HISS run on AlGeSc(100) surface (space group P4/nmm), 3.9 Å thick layer (remark: doubtful: it includes the strain energy of another functional's geometry) finished: surface energy per unit area = 1.30 J m⁻²
DFT-HSE06 run on B3Ru2 (space group P63/mmc), F-on-B substitution (FB) (6-fold site), 1/24 substitution finished: DOS within ~0.4 eV of EF = 0.233 states/eV per atom
DFT-HSE06 run on Al4As3GaP2 (space group R3m) finished: calculated maximum gap around the Fermi energy = 1.927 eV, calculated electronic gap between occupied and empty levels = 1.927 eV
DFT-r2SCAN run on Sc3Ru2Pt (space group P-3m1), neutral Pt vacancy, 36-atom cell finished: DOS within ~0.4 eV of EF = 0.476 states/eV per atom
OFR2 run on VNi14Ge (space group P4/mmm) finished: DOS within ~0.4 eV of EF = 1.272 states/eV per atom, spin polarisation in the vicinity of the Fermi level = -41.07 %, largest local magnetic moment (spin contribution) = 0.642 Bohr magnetons
PBEsol+DMFT run on D019 Co3Mo, Re-on-Mo substitution (ReMo), 1/6 substitution finished: maximum long-time d-shell magnetic moment in the paramagnetic phase = 0.240 Bohr magnetons, largest instantaneous d-shell magnetic moment = 1.765 Bohr magnetons
DFT-r2SCAN run on In2N3Sc(010) surface (space group Immm), 7.0 Å thick layer finished: ionization potential (IP) = 4.24 eV
DFT-PBEsol run on AgNbRb2S4(100) surface (space group Fddd), 7.3 Å thick layer finished: surface energy per unit area = 1.01 J m⁻²
DFT-PBEsol run on Ge4NbW(100) surface (space group C2/m), 12.5 Å thick layer finished: workfunction = 4.26 eV
DFT-HSE06 run on CaZnAs (space group C2/m), (110) surface, 11.6 Å film finished: electron affinity (EA) = 2.79 eV
r2SCAN+rVV10 run on Ba2Bi3Pd4Sr (space group C222), Pb-on-Bi substitution (PbBi) (5-fold site), 1/9 substitution finished: energy of substitution = 0.33 eV
DFT-r2SCAN run on S5Se5Sn4Ti, neutral S-on-Se antisite defect (SSe) (site 5 of 5) in a sheet, supercell of 30 atoms (remark: doubtful) finished: ionization potential (IP) = 6.38 eV